According to HSE06, hcp Ni in P63/mmc has a D(E) averaged from about 0.4 eV below to about 0.4 eV above E_F of 0.369 states/eV per atom, a spin polarization near E_F of -36.53 % and a maximum atom-resolved spin moment of 0.959 μB. As measured, Ni (fcc, Fm-3m) has an ordered moment of 0.6 μB (for Ni, 0 K, neutron diffraction).